DFT results

a Si dangling bond (backed by three O) near the interface of SiO2 on Si(001) (model 4), 3.3 Å into the amorphous SiO2 from interface 1, total charge 0, reaction: Si• + HF → Si-F + H
functional: r²SCAN + harmonic transition-state theory
remark: one path at one site in one model; the released atom ends up bonded, not free; the reactants have a lower arrangement; only H's modes are counted, with one too many at the saddle; no tunnelling; not checked against measurements
kinetic isotope effect on the forward rate, hydrogen over deuterium (at 125 °C): 2.0
kinetic isotope effect on the forward rate, hydrogen over deuterium (at 400 °C): 1.5

•Si≡Si3 defect near the HfSiO4/Si(001) interface, 0.5 Å into the Si from interface 2, the lower (001) face of Si against HfSiO4, total charge -1, reaction: Si-H → H in one of that atom's back bonds
functional: r²SCAN + harmonic transition-state theory
remark: one path at one site in one model; a carrier stays in the bands, so the reacting atoms have another charge; only H's modes are counted; no tunnelling; the same calculation in HSE06 missed its lab check
kinetic isotope effect on the forward rate, hydrogen over deuterium (at 125 °C): 1.7
kinetic isotope effect on the forward rate, hydrogen over deuterium (at 400 °C): 1.5
kinetic isotope effect on the reverse rate, hydrogen over deuterium (at 125 °C): 1.4
kinetic isotope effect on the reverse rate, hydrogen over deuterium (at 400 °C): 1.4

an As dangling bond (backed by two Ga and one In) near the interface of Al2O3 on In0.5Ga0.5As(110), 1.1 Å into the In0.5Ga0.5As from interface 2, the lower (110) face of In0.5Ga0.5As against Al2O3, total charge -1, reaction: As-H + H in a bond of the channel → bare As + H2
functional: r²SCAN + harmonic transition-state theory
remark: one path at one site in one model; the reactants have a lower arrangement; only H's modes are counted, with one too many at the saddle; no tunnelling; not checked against measurements
kinetic isotope effect on the forward rate, hydrogen over deuterium (at 125 °C): 1.7
kinetic isotope effect on the forward rate, hydrogen over deuterium (at 400 °C): 1.3